First-principles data

α-cristobalite SiO2(101) with 4.9 single silanols per nm², band of the O-H stretch of hydrogen-bonded OH bonded to Si (one mode per cell) at the reacting site after the step O-H* + Hf(MeCp)2Me(OMe) → O-Hf(MeCp)2Me* + MeOH, 1.6 nm² cell by GGA-PBEsol (remark: not checked against measurements; the product may have lower forms; rough, from few k-points) => infrared intensity (per cell, summed over both in-plane directions) 1500 km/mol